Calculated properties

compound & symmetry & system & theory & remark & substitution energy [eV] \\
\hline
BaCu$_{2}$Ga$_{5}$ & Immm & Ni$_{Cu}$, 1/8 substitution & r2SCAN & - & -0.6 \\
MgCu$_{6}$Al & P$\bar{6}$m2 & Hg$_{Al}$, 1/6 substitution & PBEsol & - & 1.1 \\
Lu$_{2}$Au$_{2}$In & P4/mbm & Cu$_{Au}$, 1/12 substitution & PBEsol & - & 1.1 \\
C15 TaCr$_{2}$ & - & Ir$_{Cr}$, 1/16 substitution & PBEsol & - & -0.6 \\
Mn$_{2}$CoNi$_{5}$ & P4/mmm & Ag$_{Mn}$ (next to 12 Ni), 1/8 substitution & PET-OMat-S (machine-learned potential) & - & 1.5 \\
InAlBP$_{3}$ & Pmn2$_{1}$ & Sn$_{In}$, 1/4 substitution & r2SCAN+D3(BJ) & doubtful & 1.2 \\
YSc$_{2}$Pd$_{4}$Zn & R$\bar{3}$m & La$_{Y}$, 1/4 substitution & r2SCAN+SOC & - & 0.4 \\
AuSn$_{3}$Sb$_{2}$ & I4/mmm & In$_{Sn}$ (next to 4 Au and 2 Sb), 1/15 substitution & rMS-RPBEl & doubtful: it includes the strain energy of another functional's geometry & 0.0 \\